Calculated properties

Task: estimate the rVV10 result for Nb2WReS8 [Pmm2] (remark: without LO-TO splitting).
Answer: maximum zone-center phonon frequency (no LO-TO splitting) 398 cm^-1

Q: What does r2SCAN give for Zr<sub>5</sub>FeZn<sub>4</sub> intermetallic [P4/mmm] (remark: without LO-TO splitting)?
A: The maximum zone-center phonon frequency (no LO-TO splitting) is 215 cm^-1.

Task: estimate the PET-OMat-S (machine-learned potential) result for Co<sub>2</sub>AuSn intermetallic [P4/mmm] (+2% biaxial strain in the (100) plane, other dimensions held) (remark: without LO-TO splitting).
Answer: maximum zone-center phonon frequency (no LO-TO splitting) 202 cm^-1

Q: What does MACE-MPA-0+D3(BJ) (machine-learned potential) give for H12 N3 O1 P1 Si6 [R3m] (remark: doubtful: it relaxed to a cell whose proportions differ from the given one's by over 8%; without LO-TO splitting)?
A: The maximum zone-center phonon frequency (no LO-TO splitting) is 2136 cm^-1.